Compound; Symmetry; Case; Theory; Remark; Result
GaN; -; boron-for-gallium substitution; DD-RSH-CAM; -; "E_ZPL (electron capture, initial charge +1) 2.89 eV; lattice relaxation energy for electron capture by the +1 charge state 1.24 eV; average phonon energy for electron capture in charge state +1 46 meV; Huang–Rhys factor (lower bound) for electron capture in the +1 charge state 27.1; classical barrier for electron capture by multiphonon emission at a center of charge +1 0.55 eV; peak photon energy emitted if electron capture by the +1 charge state is radiative 1.65 eV"
a-In-Zn-O (cation ratio In:Zn = 5:1); -; "O atom (bonded to 3 In and 1 Zn; 3.44 Å from the defect) at interstitial H (charge +1; as a hydroxyl; nearest metals In at 2.6 Å, In at 2.7 Å, In at 2.8 Å, In at 2.9 Å and In at 3.0 Å)"; HSE06 on r²SCAN geometries; "such values missed their lab check; a learned potential made the glass"; ¹⁷O QCC (C_Q) 3.08 MHz
oxygen vacancy near the SiO2/GaN(1-100) interface; -; 0.7 Å into the amorphous SiO2 from interface 1, total charge +2, reaction: H in the O vacancy + H on a nearby anion → the vacancy + H2; r2SCAN meta-GGA; "one path at one site in one model; the H2 is bound to the site; only H's modes are counted, with one too many at the saddle; not checked against measurements"; "ZPE correction to E_a,fwd with ordinary hydrogen (protium) -0.015 eV; ZPE correction to the forward barrier (D) -0.011 eV; ΔZPE‡_rev (H) 0.069 eV; ZPE(transition state) − ZPE(final state) for deuterium 0.049 eV; zero-point energy of the products minus that of the reactants, with hydrogen -0.084 eV; ZPE correction to the reaction energy (D) -0.060 eV"
product adduct in the gas-phase ligand-exchange reaction of SiHF3 with AlH3 to give SiH2F2 and AlH2F; -; multiplicity = 1; ωB97X-D3(BJ); -; "S − ΣS(free reactants) at 298 K, 1 bar -133.1 J/(mol K); F–Al distance for the extra bond between the two reactants 1.98 angstrom; order of the additional fluorine-aluminum bond between the two reacting species from Mayer analysis 0.36; sum of Hirshfeld charges on the atoms of the first reactant -0.09 e"
α-quartz SiO2(10-10) with 7.6 vicinal silanols per nm²; -; ordered monolayer of the aminosilane C10H17NSi (O-H* + R-SiMe2(NMe2) → O-SiMe2R* + HNMe2, R = phenyl), 2.55 molecules per nm², 2 per cell; optB88-vdW on rev-vdW-DF2 geometries; "this kind of calculation missed its lab check; such changes were mostly too negative"; change in work function after coating, taken as the vacuum-level step with band bending neglected -1.14 eV
hexagonal La2O3; -; missing oxygen atom complexed with a strontium-for-lanthanum substitution, net charge 0, electron spin 1/2, host O site with 6 bonds to La averaging 2.73 Å, symmetry close to Cs; PBEsol on HSE06 geometries; -; "total spin-up minus spin-down population of the La atoms 0.65 electrons; total spin-up minus spin-down population of the O atoms 0.24 electrons; total spin-up minus spin-down population of the Sr atoms 0.11 electrons"
Rh_Ru defect 0.3 Å below the Ru(10-11) surface; -; -; RPBE on rescaled rev-vdW-DF2 geometries; the same calculation in rev-vdW-DF2 missed its lab check on pure metals; "formation energy of substitutional Rh on the Ru site (referenced to the elemental solids) -0.38 eV; segregation energy E_seg with respect to the same type of site at a depth of 4.4 Å (negative if this site is favoured) -0.36 eV"
amorphous In-Ga oxide (In:Ga = 1:2); -; "O atom (bonded to 3 Ga; 3.98 Å from the defect) at interstitial H (charge -1; as a hydroxyl; nearest metals Ga at 2.5 Å, Ga at 2.5 Å, Ga at 2.5 Å, Ga at 2.6 Å and In at 2.8 Å)"; LAK on r²SCAN geometries; "such values missed their lab check; a learned potential made the glass; metals trap two of the electrons, and in HSE06 such forms are almost never as stable as charge +1; includes a lasting rearrangement of the glass"; ¹⁷O QCC (C_Q) 4.60 MHz
gas-phase reaction of Ir(hfac)(CO)2 with HCOOH giving Ir(HCOO)(CO)2 and hexafluoroacetylacetone (enol form); -; Hhfac: hexafluoroacetylacetone (enol), hfac: hexafluoroacetylacetonate; PW6B95-D3(BJ)//ωB97X-D3(BJ); the same calculation in ωB97M-V missed its lab check on transition metals' reaction enthalpies; reaction enthalpy ΔH_r (298 K) 53.6 kJ mol⁻¹
amorphous In-Ga oxide (In:Ga = 3:1); -; "In atom (bonded to 5 O; 3.67 Å from the defect) at an O vacancy holding two H (charge +2; as one H on metal and a hydroxyl; the missing O was bonded to 4 In; nearest metals In at 2.2 Å, In at 2.2 Å, In at 2.2 Å, In at 2.7 Å and In at 3.8 Å)"; HSE06 on r²SCAN geometries; "such values missed their lab check, which had only other elements; a learned potential made the glass"; ¹¹⁵In NQCC (C_Q) 242 MHz
a-In-Ga-O (cation ratio In:Ga = 1:5); -; O atom (neighbours Ga at 1.88 Å (which has 5 O), Ga at 1.91 Å (5 O), In at 2.14 Å (4 O)), quenched structure 7, no defects, broadening of 1 eV, energy axis shifted so the ZnO peak matches experiment; r²SCAN with half a core hole; "such values missed their lab check; a learned potential made the glass"; "oxygen K-edge XAS onset (0.25 Mb cross-section threshold) 532.33 eV; E_centroid (O K-edge XAS, 528–548 eV) 538.98 eV; photon energy of the 1st of 3 absorption maxima at the oxygen K edge 535.7 eV; position of the 2nd of 3 oxygen K-edge absorption peaks 540.9 eV; O K-edge XANES peak position (peak 3 of 3) 545.3 eV"
aqueous conversion of [TeO(C2HO4)2(OH)3]⁻ (octahedral, singlet, ligand bound by 2 carboxyl O, protonated at carboxyl O ×2) to [TeO(C2O4)2(OH)]⁻ (octahedral, singlet, ligand bound by 4 carboxyl O); -; "balanced by liquid water; ligand, in any protonation state: oxalate"; LC-ωPBE-D3(BJ)/SMD//B3LYP-D4 with no outer waters; not checked against measurements; standard Gibbs energy change (ΔG°, 25 °C) -35.6 kJ mol⁻¹
a-InGaZnO (In:Ga:Zn = 4:1:1); -; "Zn atom (neighbours O at 2.00, 2.04, 2.10, 2.18 and 2.20 Å; nearest metal In at 3.09 Å), no defects, quench #6"; r2SCAN meta-GGA; "not checked against measurements; a learned potential made the glass"; ΔE_B(Zn 1s, initial state) with respect to the pristine-film Zn average -0.25 eV
gas-phase oxidative addition of N2H4 to the N,N'-dimethylacetamidinate complex Rh(Me-amd)(CO)2, forming Rh(Me-amd)(NH2)2(CO)2; -; Me-amd: N,N'-dimethylacetamidinate; ωB97X-D3(BJ); spin-contaminated; "activation entropy ΔS‡ at 298 K and 1 bar for the singlet pathway from isolated reactants -184.6 J/(mol K); change in zero-point energy on going from the free reactants to the singlet transition state -3.2 kJ mol⁻¹"
GaP; F-43m; Si_P substitutional defect in the P core of a pure-edge Lomer dislocation, Burgers vector 1/2⟨110⟩, line along ⟨110⟩, glide plane (001), core structure: 5/7 ring, one defect per 15.4 Å of line; r2SCAN meta-GGA; "this method missed its lab check in Si; includes the potential of a charged line, which depends on the cell; the crystal between the cell's cores is strongly sheared"; "binding energy to the dislocation (positive = attractive) at a Fermi level 0.34 eV above the VBM 0.98 eV; binding energy to the dislocation (positive = attractive) at a Fermi level 1.14 eV above the VBM 0.98 eV"
gas-phase dissociative ionization e⁻ + Hf(SiCl3)(NMe2)3 → Hf(NMe2)3 + SiCl3⁺ + 2 e⁻; -; -; PBE0-D3(BJ)//ωB97X-D3(BJ); not checked against measurements; minimum energy thermochemically required for the reaction at 0 K 11.45 eV